Computed values

PbTc on amorphous ZrO2 | r2SCAN (remark: a learned potential made the glass; this method failed a lab check: effective work function on HfO₂) | effective work function of the metal on the dielectric: 4.07 eV
SrZrN2 (10-14)/CaCN2 (11-20) stack | r²SCAN+rVV10 with HSE06 band edges | barrier height for holes going from SrZrN2 to CaCN2: 1.31 eV | barrier height for electrons going from CaCN2 to SrZrN2: -2.39 eV
Pnma Mg2SiO4(100) on I41/amd HfSiO4(110) | r²SCAN+rVV10 with HSE06 band edges | barrier height for holes going from Mg2SiO4 to HfSiO4: 2.76 eV | barrier height for electrons going from HfSiO4 to Mg2SiO4: 2.25 eV
GeBi2Te4/PtS2 bilayer | r²SCAN+rVV10 | binding energy Eb: 14.8 meV Å⁻² | d_interlayer: 3.44 Å | interface dipole energy: -0.173 eV
Er2MgGa2 [No. 127], (201) surface | r2SCAN | surface energy σ: 1.19 J m⁻²
InAlP2 (001) with an Os overlayer | r2SCAN | interface energy per unit area: 1.56 J m⁻²
SiGe (001) with a SrGe overlayer | r2SCAN | interface energy per unit area: 0.369 J m⁻²
XeIF7 (001) on HfO2 (010) [Pbca] | r²SCAN+rVV10 | work of separation (WoS): 0.234 J m⁻² | shortest interatomic distance across the interface: 2.34 Å | interface dipole potential: -0.833 eV
IrGe (001) on Bi2SiO5 (100) | r²SCAN+rVV10 | shortest interatomic distance across the interface: 1.84 Å | interface dipole potential: 0.0192 eV
ThTe (111)/K2S (111) interface | r²SCAN+rVV10 with HSE06 band edges (remark: this method failed a lab check: a barrier's change between two metals on one substrate) | n-type SBH: -0.145 eV | p-type SBH: 3.50 eV
a-Al0.5Sc0.5O1.09N0.27/4H-SiC interface | r²SCAN with hybrid band edges (remark: a learned potential made the glass; this method failed a lab check: barrier for electrons) | ΔEc (Al0.5Sc0.5O1.09N0.27 relative to 4H-SiC): 0.570 eV
CaFI/ZrNBr bilayer | r²SCAN+rVV10 with HSE06 band edges | barrier height for electrons going from ZrNBr to CaFI: 2.68 eV
SrHg (110) on SiGe (110), lattice match 2 | r²SCAN+rVV10 | shortest interatomic distance across the interface: 2.76 Å | interface dipole potential: -2.09 eV
P21/m ZrSe3(001) on Pnma GeS(001) | r²SCAN+rVV10 with HSE06 band edges | barrier height for holes going from ZrSe3 to GeS: -0.601 eV | barrier height for electrons going from GeS to ZrSe3: -1.34 eV
La2O2S (01-11) on NaCl (100) | r²SCAN+rVV10 | work of separation (WoS): 0.643 J m⁻² | shortest interatomic distance across the interface: 2.34 Å | interface dipole potential: 0.294 eV
Pb(111) on CaF2(111) (fluorite structure) | r²SCAN+rVV10 with HSE06 band edges | n-type SBH: 3.66 eV
Ga2Te5 (101)/CuGaSe2 (110) stack | r²SCAN+rVV10 with HSE06 band edges | barrier height for holes going from Ga2Te5 to CuGaSe2: -0.0480 eV | barrier height for electrons going from CuGaSe2 to Ga2Te5: 0.0833 eV
W2Mn3Si [No. 194] | r2SCAN | formation energy: -0.14 eV/atom
InGaAs2 (110) with a Na overlayer | r²SCAN with HSE06 band edges (remark: this method failed a lab check: a barrier's change between two contacts on one III–V crystal; this method failed a lab check: a barrier's change between two nitrides or other such compounds on Si or Ge) | n-type SBH: -0.336 eV | p-type SBH: 0.855 eV
MoSeS/MoS2 bilayer | r²SCAN+rVV10 with HSE06 band edges (remark: this method failed a lab check: barrier for holes) | barrier height for holes going from MoS2 to MoSeS: 0.0621 eV
I4/mmm Cs2HgO2(001) on P4/nmm BaHCl(001) | r²SCAN+rVV10 with HSE06 band edges | barrier height for holes going from Cs2HgO2 to BaHCl: 1.96 eV | barrier height for electrons going from BaHCl to Cs2HgO2: 0.938 eV
HfSe3 (001)/Si (110) stack, lattice match 3 | r²SCAN+rVV10 with HSE06 band edges | barrier height for holes going from HfSe3 to Si: -0.308 eV | barrier height for electrons going from Si to HfSe3: -0.598 eV
PtSTe on MoSe2 | r²SCAN+rVV10 with HSE06 band edges | barrier height for electrons going from MoSe2 to PtSTe: 0.0328 eV
Nb3SiTe6 homobilayer | r²SCAN+rVV10 (remark: this method failed a lab check: work of separation) | reversible work of separation per unit interface area: 0.367 J m⁻²